{"formula": "Rh2PdCu9", "sg": "P4/mmm", "xc": "HSEsol", "electronic DOS in a window of about ±0.4 eV centered on the Fermi energy [states/eV per atom]": 0.437}
{"formula": "Zr3Co2Zn", "sg": "P4/mmm", "case": "neutral Co-on-Zr antisite defect (next to 8 Co and 6 Zr), 24-atom cell", "xc": "r2SCAN meta-GGA", "remark": "doubtful: the cells may be in different spin or electronic states, so their differences needn't come from the stated change", "electronic DOS in a window of about ±0.4 eV centered on the Fermi energy [states/eV per atom]": 0.620, "total spin magnetic moment of the cell [Bohr magnetons]": 10.44}
{"formula": "ordered PdTe0.5Se1.5", "sg": "Pc", "case": "neutral Pd vacancy (next to 4 Se and 2 Te), 24-atom cell", "xc": "OFR2", "electronic DOS in a window of about ±0.4 eV centered on the Fermi energy [states/eV per atom]": 0.585}
{"formula": "CsCl-type IrAl", "case": "Sb atom occupying an Ir lattice site, 1 in 16", "xc": "r2SCAN meta-GGA", "electronic DOS in a window of about ±0.4 eV centered on the Fermi energy [states/eV per atom]": 0.330}
{"formula": "Ta2Nb5Pd", "sg": "I4/mmm", "case": "neutral Ta-on-Pd antisite defect, 32-atom cell", "xc": "HISS", "electronic DOS in a window of about ±0.4 eV centered on the Fermi energy [states/eV per atom]": 0.839}
{"formula": "Au3Ag3Ga", "sg": "P63/m", "xc": "BEEF-vdW", "electronic DOS in a window of about ±0.4 eV centered on the Fermi energy [states/eV per atom]": 0.295}
{"formula": "Ru2Al3", "sg": "I4/mmm", "case": "As atom occupying an Al lattice site (next to 9 Al and 5 Ru), 1 in 27", "xc": "r2SCAN-L", "electronic DOS in a window of about ±0.4 eV centered on the Fermi energy [states/eV per atom]": 0.295}
{"formula": "Au6Ag", "sg": "P4/mmm", "xc": "GGA-PBEsol", "electronic DOS in a window of about ±0.4 eV centered on the Fermi energy [states/eV per atom]": 0.252}
{"formula": "Ti2Nb2CN3", "sg": "P4mm", "case": "neutral Nb vacancy (next to 4 C and 2 N), 32-atom cell", "xc": "optB86b-vdW", "electronic DOS in a window of about ±0.4 eV centered on the Fermi energy [states/eV per atom]": 0.430}
{"formula": "Sc4AsSeS2", "sg": "Cmmm", "xc": "GGA-PBEsol", "electronic DOS in a window of about ±0.4 eV centered on the Fermi energy [states/eV per atom]": 0.477, "formation energy referenced to the Cmmm phases of Sc4AsSe3 and Sc4AsS3 [meV per atom]": 13.47}
{"formula": "Sc6SbAs3S2", "sg": "P-1", "xc": "HSE06 hybrid DFT", "electronic DOS in a window of about ±0.4 eV centered on the Fermi energy [states/eV per atom]": 0.265}
{"formula": "SrPd4Bi2", "sg": "I4/mcm", "case": "Au substituting for Pd, 6.25% Au", "xc": "GGA-PBEsol", "electronic DOS in a window of about ±0.4 eV centered on the Fermi energy [states/eV per atom]": 0.483}
{"formula": "Zr2Ni2Ag", "sg": "P4/mbm", "case": "Al atom occupying a Ni lattice site, 1 in 12", "xc": "r2SCAN meta-GGA", "electronic DOS in a window of about ±0.4 eV centered on the Fermi energy [states/eV per atom]": 0.736}
{"formula": "Ce2Fe12P7", "sg": "P-6", "xc": "DFT-LDA", "electronic DOS in a window of about ±0.4 eV centered on the Fermi energy [states/eV per atom]": 0.947}
{"formula": "TiV2C2", "sg": "Immm", "case": "N substituting for C, 12.5% N", "xc": "DFT-LDA", "electronic DOS in a window of about ±0.4 eV centered on the Fermi energy [states/eV per atom]": 0.438}
{"formula": "Ti12InSn3", "sg": "Pmmm", "case": "neutral Sn vacancy (site 1 of 2), 32-atom cell", "xc": "HSE06 hybrid DFT", "electronic DOS in a window of about ±0.4 eV centered on the Fermi energy [states/eV per atom]": 1.148}
{"formula": "Ti3NbCo8", "sg": "Cm", "case": "Ta substituting for Ti (next to 12 Co and 4 Ti), 1 in 9", "xc": "BEEF-vdW", "remark": "doubtful: the cells may differ in a second way, such as a distortion that only some of them made, so their differences needn't come from the stated change", "electronic DOS in a window of about ±0.4 eV centered on the Fermi energy [states/eV per atom]": 1.393}
{"formula": "Ni3ZnSi2", "sg": "P6/mmm", "xc": "r2SCAN meta-GGA", "electronic DOS in a window of about ±0.4 eV centered on the Fermi energy [states/eV per atom]": 0.396}
{"formula": "ordered Hf0.5Ti0.5NbO4", "sg": "C2", "xc": "r2SCAN meta-GGA", "electronic DOS in a window of about ±0.4 eV centered on the Fermi energy [states/eV per atom]": 0.343, "largest local spin magnetic moment μ_spin [Bohr magnetons]": 0.672}
{"formula": "Hf2Ge", "sg": "I4/mcm", "case": "Bi substituting for Ge, 1 in 8", "xc": "HSE12", "electronic DOS in a window of about ±0.4 eV centered on the Fermi energy [states/eV per atom]": 0.231}
{"formula": "Mg2TiSn", "sg": "P4/mmm", "xc": "optB88-vdW", "electronic DOS in a window of about ±0.4 eV centered on the Fermi energy [states/eV per atom]": 0.666}
{"formula": "MoCu3Se4", "sg": "P-43m", "case": "neutral Se vacancy, 32-atom cell", "xc": "vdW-DF3-opt1", "remark": "doubtful: the average over energy may be far from the value at the Fermi level itself, and can even change the other way", "electronic DOS in a window of about ±0.4 eV centered on the Fermi energy [states/eV per atom]": 0.589}
{"formula": "PdNi5", "sg": "P-3m1", "case": "Pt atom occupying a Ni lattice site (site 3 of 3), 20% Pt", "xc": "GGA-PBEsol", "electronic DOS in a window of about ±0.4 eV centered on the Fermi energy [states/eV per atom]": 1.496, "spin polarisation near the Fermi level [%]": -56.80, "total spin magnetic moment of the cell [Bohr magnetons]": 3.195, "largest local spin magnetic moment μ_spin [Bohr magnetons]": 0.761}
{"formula": "half-Heusler YbPtSb", "xc": "r2SCAN+rVV10", "electronic DOS in a window of about ±0.4 eV centered on the Fermi energy [states/eV per atom]": 5.392}
{"formula": "ZrMo3S8", "sg": "Imm2", "case": "P atom occupying a S lattice site (site 2 of 4), 1 in 16", "xc": "rVV10", "electronic DOS in a window of about ±0.4 eV centered on the Fermi energy [states/eV per atom]": 0.374}
{"formula": "B11 TiAg", "sg": "P4/nmm", "case": "Hf atom occupying a Ti lattice site, 1 in 16", "xc": "HSE12s", "electronic DOS in a window of about ±0.4 eV centered on the Fermi energy [states/eV per atom]": 0.336}
{"formula": "TaW3S2Se6", "sg": "Pm", "case": "I substituting for Se (site 5 of 6), 1 in 12", "xc": "DFT-LDA", "electronic DOS in a window of about ±0.4 eV centered on the Fermi energy [states/eV per atom]": 0.321}
{"formula": "A15 V3Ir", "case": "Sb atom occupying an Ir lattice site, 1 in 8", "xc": "GGA-PBEsol", "electronic DOS in a window of about ±0.4 eV centered on the Fermi energy [states/eV per atom]": 0.885}
{"formula": "AuCu4Sn3", "sg": "Pmm2", "case": "neutral Sn-on-Au antisite defect, 32-atom cell", "xc": "HSE06 hybrid DFT", "electronic DOS in a window of about ±0.4 eV centered on the Fermi energy [states/eV per atom]": 0.290}
{"formula": "TaRuRhGa", "sg": "I-4m2", "case": "Ge atom occupying a Ga lattice site, 1 in 8", "xc": "optB88-vdW", "electronic DOS in a window of about ±0.4 eV centered on the Fermi energy [states/eV per atom]": 0.334}
{"formula": "BaNb7O9", "sg": "P4/mmm", "case": "V substituting for Nb (site 3 of 3), 1 in 14", "xc": "GGA-PBEsol", "electronic DOS in a window of about ±0.4 eV centered on the Fermi energy [states/eV per atom]": 0.316}
{"formula": "HfZrIr6B", "sg": "F-43m", "xc": "HSE06 hybrid DFT", "electronic DOS in a window of about ±0.4 eV centered on the Fermi energy [states/eV per atom]": 0.279, "formation energy referenced to the Fm-3m phases of Zr2Ir6B and Hf2Ir6B [meV per atom]": 0.565}